First-principles data

DFT-PBEsol gives Ta_Y (14-fold site) in Y6NiIn2 (space group P-62m) (1 in 18) a substitution energy of 1.19 eV.

DFT-PBEsol gives the (010) face of LiFeAl2O6 (space group C2/m) (16.8 Å film) (remark: not the ground state) a magnetic moment of 0.30 μB per atom.

DFT (LDA) predicts that Sn_Pb (next to 2 Se and 4 Te) in Pb4Cd3SeTe6 (space group C2/m) (12.5% Sn) has a calculated gap between the highest occupied and lowest unoccupied levels of 0.000 eV.

DFT-r2SCAN predicts that Bi_Li in LiLa2FeO6 (space group R-3) (1 in 4) (remark: not the ground state) has a highest spin moment of any atom of 3.249 μB.